DFT results

When Zr2NbCo6Sn3 (#71) is calculated with r2SCAN+rVV10, the calculated VBM–CBM gap is 0.00 eV.

We ran SCAN0 on CsNaLiTaS4 (I-4) (at 2 GPa) and found that its calculated VBM–CBM gap is 4.52 eV.

When Sr2ZnAl6 (C2/m) is calculated with HISS, the calculated VBM–CBM gap is 0.00 eV.

When CdHgZn4Se2Te4 (#5) is calculated with ωB97X, the calculated VBM–CBM gap is 5.46 eV.